Computed values

Task: estimate the transition-state theory on r2SCAN+rVV10 (no better than guessing on published processes) result for the initial uptake of Mo(CO)6 after the inhibitor pivalic acid (100 Pa; a layer with a one-molecule gap in each cell wherever it stays) on bare Mo(110) vs. a-SiO2 (4.1 OH/nm²) (precursor at 10 Pa) (remark: this method missed its lab check on sticking probabilities; first steps on ideal surfaces, not a film's selectivity; one patch of a glass that a learned potential made; the slab has a lower form; this approach missed its lab check on selectivity; uptake on Mo(110) is rough; uptake on SiO2 may be too high).
Answer: log10[uptake rate on Mo(110) / uptake rate on SiO2] at 150 °C 12.7 and log10[uptake rate on Mo(110) / uptake rate on SiO2] at 250 °C 11.0